First-principles data

Task: estimate the r²SCAN result for tetragonal V8Al (110) (space group I4/mmm) (12.6 Å thin film).
Answer: mean distance to the nearest neighbour 2.508 Å, distance between the film's outermost nuclei 10.56 Å and shortest distance between two atoms 2.444 Å